Formula & Space group & System & Theory & Remark & Result \\
\hline
platinum (Pt) & Fm-3m, No. 225 & unsupported Ø 0.44 nm nanowire with [111] axial orientation, made, 7 atoms per repeat & r2SCAN on rescaled PBEsol geometries & this method missed its lab check on elements' work functions & work function 5.00 eV \\
scandium trialuminide (Al3Sc) & Pm-3m, No. 221 & free-standing (110) nanofilm (thickness 1.3 nm), 9 atomic layers, both faces Al-terminated & DFT-r2SCAN & this method missed its lab check on elements' work functions & work function 4.14 eV \\
adlayer of Cp on Sc/Si-terminated ScSi(010) (axes c < a < b) & - & 1.6 nm² cell & rev-vdW-DF2 & at best metastable in rev-vdW-DF2; a forced packing, past saturation; lies above a mixture of thinner and denser layers in rev-vdW-DF2 & work function (6.3 per nm²) 4.39 eV; mean Bader charge per adsorbate (6.3 per nm²) -0.47 e \\
adlayer of WCp on W(110) & - & 1.78 nm² cell & rev-vdW-DF2 & at best metastable in rev-vdW-DF2 & work function (4.5 per nm²) 3.13 eV; mean Bader charge per adsorbate (4.5 per nm²) -0.46 e \\
WSi2 & I4/mmm & free-standing 1.06 nm diameter [100] nanowire, 21 atoms per repeat, as W7Si14 & DFT-r2SCAN & this method missed its lab check on elements' work functions; magnetic here, unlike the bulk, perhaps spuriously & work function 4.77 eV \\
adlayer of RuCp on Ru(10-15) & - & 1.35 nm² cell & rev-vdW-DF2 & - & work function (3.0 per nm²) 3.80 eV; mean Bader charge per adsorbate (3.0 per nm²) -0.04 e; work function (4.4 per nm²) 3.83 eV; mean Bader charge per adsorbate (4.4 per nm²) -0.07 e \\
one Mo atom on free-standing graphene with a divacancy whose 4 rim atoms are replaced by O & - & where it lands, in a periodic sheet of 70 atoms & r2SCAN+rVV10 & - & work function (on the atom's side) 3.96 eV \\
an adlayer of tmeda on Si-terminated NiSi2(111) & - & 1.54 nm² cell, tmeda: tetramethylethylenediamine & rev-vdW-DF2 & lies above a mixture of thinner and denser layers in rev-vdW-DF2 & work function (2.0 per nm²) 2.93 eV; mean Bader charge per adsorbate (2.0 per nm²) -0.05 e \\